Formula; Space group; Case; Method; Crystal cohesive energy [eV/atom]; measured
zinc indium sulfide (Zn3In2S6); P3m1; -; r2SCAN+rVV10; 3.43; -
Sr4V2O4(Se2O5)(SeO3)4; Fdd2; -; r2SCAN+rVV10; 4.81; -
half-Heusler PtYSb; -; -; DFT (r2SCAN); 5.46; -
Ba3Gd2P4S16; Pbcn; -; DFT (r2SCAN); 4.36; -
δ-Y2S3; -; -; r2SCAN+rVV10; 6.00; cohesive energy = 5.91 eV per atom (heats of formation)
gallium antimonide (GaSb); -; on the r2SCAN+rVV10 structure; AFQMC; 3.11; cohesive energy = 580 kJ/mol (zinc blende)
normal spinel Al2MgO4; -; -; DFT (r2SCAN); 6.15; cohesive energy = 6.101 eV per atom
gamma-CuI; -; on the r2SCAN+rVV10 structure; diffusion Monte Carlo; 2.63; cohesive energy = 2.66 eV per atom (heats of formation)
Heusler SnCuRh2; -; -; r2SCAN+rVV10; 5.20; -
beta-FeB; Pnma; -; r2SCAN+rVV10; 5.87; -
AlB2-type UB2; -; -; r2SCAN+rVV10; 6.80; cohesive energy = 430.3 kcal/mol (derived from the formation enthalpy)
CdSiO3; P21/c; -; DFT (r2SCAN); 5.22; -
sodium titanium oxide (Na2Ti3O7); P21/m; on the r2SCAN structure; diffusion Monte Carlo; 5.79; -
δ-NbN; -; on the r2SCAN structure; RPA; 6.92; cohesive energy = 7.49 eV per atom (NaCl type)
AsI3; R-3; -; DFT (r2SCAN); 1.86; cohesive energy = 1.76 eV per atom (heats of formation)
thorium silicide (ThSi2); P6/mmm; -; DFT (r2SCAN); 5.72; -